Computed values

DFT (PBEsol) gives tetragonal (P42/nmc) Hf0.25Zr0.75O2 with Gd on 12.5% of the cation sites and compensating vacancies on 3.12% of the O sites (stress-free, one quasi-random Zr21Hf7Gd4O62 cell) (remark: not checked against measurements; the tetragonal cell is distorted, and is tetragonal only on average) a mean optical permittivity of 5.32.
DFT (PBEsol) gives monoclinic (P21/c) HfO2 with Nd on 12.5% of the cation sites and compensating vacancies on 3.12% of the O sites (stress-free, one quasi-random Hf28Nd4O62 cell) (remark: not checked against measurements) a mean optical permittivity of 4.87.